We ran PW6B95-D3(BJ)//ωB97X-D3(BJ) on YCl₃ + Al(N(CH₃)₂)3 → Y(N(CH₃)₂)Cl₂ + Al(N(CH₃)₂)2Cl (ligand exchange, gas phase) (remark: not checked against measurements) and found that its heat of reaction ΔH at 298 K is 24.3 kJ/mol.
We ran binary-encounter-Bethe (BEB) theory on G0W0 levels//ωB97X-D3(BJ) on gaseous Ta(NEt2)3 (name: tris(diethylamido)tantalum) (remark: not checked against measurements) and found that its kiz (Maxwellian, Te = 2 eV) is 6.9e-15 m³/s, its kiz (Maxwellian, Te = 3 eV) is 2.6e-14 m³/s, its kiz (Maxwellian, Te = 5 eV) is 1.1e-13 m³/s and its kiz (Maxwellian, Te = 10 eV) is 4.2e-13 m³/s.
When a Zn atom (neighbours O at 1.85, 1.93 and 2.02 Å; H at 1.86 Å; nearest metal Zn at 2.84 Å; 1.86 Å from the defect) at an O vacancy holding one H (charge +1; as H on metal; the missing O was bonded to 1 In and 3 Zn; nearest metals In at 1.8 Å, Zn at 2.1 Å, Zn at 2.3 Å, Zn at 3.1 Å and Zn at 3.3 Å) in a-In-Zn-O (cation ratio In:Zn = 1:1) is calculated with r2SCAN (remark: such values missed their lab check; a learned potential made the glass; includes a lasting rearrangement of the glass), the ⁶⁷Zn quadrupolar coupling constant C_Q is -31.1 MHz and the electric-field-gradient (EFG) asymmetry η is 0.67.
We ran r2SCAN+rVV10 on rev-vdW-DF2 geometries on an ordered monolayer of the amine C10H6F17N (R-NH2 → RNH2*, R = 1H,1H,2H,2H-perfluorodecyl) on bare WC(0001), ending in W (2.28 molecules/nm², 1 per cell) (remark: this kind of calculation missed its lab check; such changes were mostly too negative) and found that its work-function modification Δϕ due to the coating is -1.03 eV.
We ran optB86b-vdW on r2SCAN geometries on Os diffusion by exchange with a vacancy in orthorhombic Ni₂Si in Pnma, orthorhombic (replacing nickel, paired with a nickel vacancy, b the shortest and c the longest axis) (remark: not checked against measurements; activation energies built on it missed their lab check) and found that its migration energy along [010] is 1.67 eV, its upper bound on the migration barrier within the (100) plane is 2.40 eV, its upper bound on the migration barrier for three-dimensional diffusion is 2.74 eV and its highest saddle-point energy for solute jumps, relative to the most stable solute–vacancy pair is 1.67 eV.
We ran PBEsol on r2SCAN geometries on dissolved Sc in NbAl3 in I4/mmm (rich limits set by the pure elements or spontaneous vacancies, ignoring other compounds) (remark: the same calculation in r2SCAN missed its lab check) and found that its equilibrium Ea for Al-vacancy-assisted diffusion from the ground-state site, Nb-rich is 2.91 eV and its equilibrium Ea for Al-vacancy-assisted diffusion from the ground-state site, Al-rich is 5.28 eV.
We ran PBEsol on HSE06 geometries on Re on Al's site in alpha-Al2O3 in R-3c (charge +1, spin 3/2, about C3 symmetry, nucleus: Al with 6 O at 1.82 to 2.01 Å, 2.87 Å from the atom with the most spin, mean of 3 alike) (remark: the isotropic part lacks core polarization) and found that its isotropic hyperfine parameter a for ²⁷Al is 7.28 MHz and its ²⁷Al anisotropic hyperfine constant b (A∥ = a + 2b) is 0.80 MHz.
We ran G0W0@ωB97X-D3(BJ)//ωB97X-D3(BJ) on gaseous YCl3(thf) (name: trichloro(tetrahydrofuran)yttrium) (remark: not checked against measurements) and found that its binding energy of occupied level 7 counted down from the HOMO, degenerate levels counted once is 13.7 eV, its binding energy of occupied level 8 counted down from the HOMO, degenerate levels counted once is 14.1 eV, its binding energy of occupied level 9 counted down from the HOMO, degenerate levels counted once is 14.4 eV, its binding energy of occupied level 10 counted down from the HOMO, degenerate levels counted once is 15.7 eV, its binding energy of occupied level 11 counted down from the HOMO, degenerate levels counted once is 16.4 eV and its binding energy of occupied level 12 counted down from the HOMO, degenerate levels counted once is 16.6 eV.
When an Al self-interstitial (Alᵢ) in 2H-AlN (total spin moment of 1 μB in the +2 charge state and 0 μB in the +1 charge state) is calculated with r2SCAN (remark: one charge is never the lowest (negative U); such values missed their lab check), the emission linewidth at 0 K for electron capture by the +2 charge state is 0.44 eV and the full width at half maximum of the emission band at 0 K for hole capture at charge +1 is 0.50 eV.
We ran PBE0-D3(BJ)/SMD//B3LYP-D4 with no outer waters on the aqueous conversion of [MoO2(C3H2O4)(C3H3O4)(H2O)]⁻ (distorted octahedral, singlet, ligand bound by 3 carboxyl O, protonated at carboxyl O) to [MoO2(C3H2O4)(C3H3O4)]⁻ (octahedral, singlet, ligand bound by 4 carboxyl O, protonated at carboxyl O) (balanced by liquid water; ligand, in any protonation state: malonate) (remark: not checked against measurements) and found that its standard-state Gibbs free energy change (25 °C) is -2.0 kJ/mol.
When the etch step NF3(g) → F (on 1 Ti) + F (on 2 Ti) + NF (on 1 O), which frees NOF, with the surface's Ti-O and Ti-O parted (NF3 breaking its N-F bond) on bare anatase TiO2(101) (1.16 nm² cell) is calculated with ωB97M-V//r2SCAN+rVV10 (remark: not checked against measurements), the forward activation barrier starting from the adsorbed reactant is 1.18 eV, the transition-state energy vs. reactants at infinite separation is 0.75 eV, the reverse activation barrier, Ea,rev is 4.63 eV and the effective activation energy Ea,eff (largest uphill climb from any state to a later one) is 1.18 eV.
When In on Hf's site next to Ti on Hf's site in monoclinic HfO2 in P21/c (charge 0, spin 1/2, about C1 symmetry, nucleus: Ti with 7 O at 1.89 to 2.27 Å, part of the defect, 2.05 Å from the atom with the most spin) is calculated with HSE06 (remark: a lower, rearranged state exists), the site spin magnetisation (Voronoi-cell integration) is -0.034 electrons, the integrated s spin density inside the atomic PAW sphere is -0.002 electrons, the p-projected spin magnetization within the atom's PAW sphere is -0.003 electrons and the Nd↑ − Nd↓ in the atom's PAW sphere is -0.033 electrons.
We ran HSE06 (partly with r2SCAN force constants) + T-matrix and Boltzmann transport on a substitutional S dopant (S(Si)) in diamond cubic Si (charge state q = 0) (remark: the same calculation in r2SCAN missed its lab check; rough, as it's largely extrapolated to long waves; rough, as its electronic state depends on the k-points; the force constants are rough) and found that its κph (T = 300 K, n_def = 1 × 10²¹ cm⁻³) is 19.5 W m⁻¹ K⁻¹.
We ran r2SCAN ΔSCF on an O atom (of a hydroxyl; neighbours In at 2.14 Å (which has 5 O), In at 2.30 Å (5 O), Ga at 2.34 Å (6 O); H at 0.998 Å; 1.0 Å from the defect) at interstitial H (charge -1; as a hydroxyl; nearest metals In at 2.5 Å, In at 2.5 Å, In at 2.5 Å, Ga at 2.9 Å and Ga at 3.1 Å) in amorphous In-Ga oxide (In:Ga = 1:2) (remark: a learned potential made the glass; metals trap two of the electrons, and in HSE06 such forms are almost never as stable as charge +1; includes a lasting rearrangement of the glass; without the cell's charged background, about 0.2 eV higher per unit of positive charge) and found that its O 1s BE shift vs. mean O BE of the defect-free film is 0.76 eV.
When SiH₂CH₃ adsorbed on Ni/Si-terminated NiSi(111) precovered with 1.9 dmap per nm² (1.54 nm² cell, dmap: 1-dimethylamino-2-propoxide) is calculated with rev-vdW-DF2 (remark: this method missed its lab check on clean surfaces; the layer has a lower arrangement that the search missed), the formation energy (gas-phase references: CH₄, SiH₄, H₂) is -0.64 eV.
When the reaction O-H* + ZnEt2 → O-ZnEt* + C2H6 (first ligand exchange) on monoclinic ZrO₂(1̄11) with a hydroxylated surface: terminal OH 2.3 nm⁻², bridging OH 2.3 nm⁻², H₂O 2.3 nm⁻² (surface supercell of 1.33 nm²) is calculated with HSE06-D3(BJ)//r2SCAN+rVV10 (remark: r2SCAN+rVV10 missed its lab check on barriers; other bonds change too), the surface reaction barrier from the adsorbed reactant, E_act is 0.54 eV, the saddle-point energy relative to the separated reactants is -0.54 eV, the Ea,rev (from adsorbed products) is 1.15 eV and the overall activation energy, largest rise from any state to a later one, with desorption included is 0.54 eV.
We ran rev-vdW-DF2 on an ordered monolayer of the phosphonic acid C2H7O3P (R-PO(OH)2 → RPO3H* + ½ H2, R = ethyl) on Ag(111) (clean surface) (remark: this kind of calculation missed its lab check) and found that its grafting density σ with minimum energy per molecule (σ = 3.47, 3.97 or 4.63) is 3.97 molecules/nm².
When the S-Li pair (S(N)–Li(Ga)) in wurtzite GaN (charge 0, spin 1/2, about Cs symmetry, nucleus: Ga with 4 N at 1.93 to 1.94 Å, 1.94 Å from the atom with the most spin, mean of 2 alike) is calculated with HSE06 (remark: the isotropic part lacks core polarization), the principal value of A(⁶⁹Ga) closest to zero is -100 MHz, the intermediate-magnitude principal value of the ⁶⁹Ga hyperfine tensor is -101 MHz and the gallium-69 hyperfine parameter along the principal axis of strongest coupling is -103 MHz.
When a Ga atom (neighbours O at 1.83, 1.84, 2.00 and 2.18 Å; H at 1.63 Å; nearest metal Ga at 2.93 Å; 1.63 Å from the defect) at an O vacancy holding two H (charge 0; as two H on metals; the missing O was bonded to 2 Ga and 1 Zn; nearest metals Zn at 1.7 Å, Ga at 2.3 Å, Ga at 2.3 Å, Zn at 3.4 Å and Ga at 3.4 Å) in amorphous Ga-Zn oxide (Ga:Zn = 1:2) is calculated with LAK on r2SCAN geometries (remark: such values missed their lab check; a learned potential made the glass), the C_Q(⁷¹Ga) is 20.4 MHz and the electric-field-gradient (EFG) asymmetry η is 0.80.
We ran ωB97M-V//ωB97X-D3(BJ) on the gas-phase dissociation Cu(dmae)2 → Cu(dmae) + dmae (dmae: 2-dimethylaminoethoxo) (remark: not checked against measurements) and found that its ΔE_diss(0 K) is 3.65 eV.
When cubic RhAl in Pm3̄m, cubic (under [110] uniaxial tensile stress) is calculated with r2SCAN (remark: past the first instability in r2SCAN), the d_min(Rh–Al) at peak stress (neighbor pairs of the unstrained lattice) is 2.48 Å, the length of the longest original Rh–Al bond at the stress maximum is 3.01 Å, the d_min(Rh–Rh) at peak stress (neighbor pairs of the unstrained lattice) is 2.91 Å, the length of the longest original Rh–Rh bond at the stress maximum is 3.31 Å, the d_min(Al–Al) at peak stress (neighbor pairs of the unstrained lattice) is 2.91 Å and the length of the longest original Al–Al bond at the stress maximum is 3.31 Å.
When substitutional Li on the Mg site (Li(Mg)) in orthorhombic MgZnO₂ in Pmc2₁, orthorhombic (alloy with an ordered atomic arrangement) is calculated with DD-RSH-CAM (remark: this method missed its lab check on levels), the E_ZPL (electron capture, initial charge 0) is 3.31 eV, the Franck–Condon shift for electron capture at charge 0 is 1.37 eV, the average phonon energy ⟨ħω⟩ for electron trapping at a defect of charge 0 is 50 meV, the lower bound on the electron–phonon coupling strength (Huang–Rhys S) for electron capture at defect charge 0 is 27.3, the classical CC-diagram barrier to nonradiative electron trapping by a defect of charge 0 is 0.69 eV and the Eem (radiative e⁻ capture, initial charge 0) is 1.94 eV.
When the band of the rock of CH3 bonded to Si (mixed with the antisymmetric Si-C stretch of CH3 bonded to Si; the 2nd highest in wavenumber of 3 such; 2 modes per cell) at the reacting site before the step O-SiMe3* + ZrCp(NMe2)3 → O-Zr(C5H5)(NMe2)2* + SiMe3(NMe2) (earlier: SiMe3(NMe2) binds at O-H and loses NMe2 as HNMe2) on α-cristobalite SiO2(101) with 4.9 single silanols per nm² (1.6 nm² cell) is calculated with PBEsol (remark: not checked against measurements), the integrated IR absorption intensity per cell, polarised along the surface normal is 0.1 km/mol.
When a perovskite cell of 8 BaZrO₃ units with co-substitution of 1 Zr by Ga and 1 O by F (zero-stress geometry in P1, lowest-energy atomic arrangement found, axes chosen so that apc ≤ bpc ≤ cpc) is calculated with PBEsol (remark: not checked against measurements; functionals disagree on whether it's polar; the cell is polar, so this may be a frozen ferroelectric's response; its symmetry isn't settled; includes local shifts around the defects), the ionic polarisation using formal charges is 1.5 μC/cm².